H3S2 (space group P1, triclinic) (at 1.5 GPa) was studied in HSE06+D3, where its computed smallest direct gap equals 5.042 eV.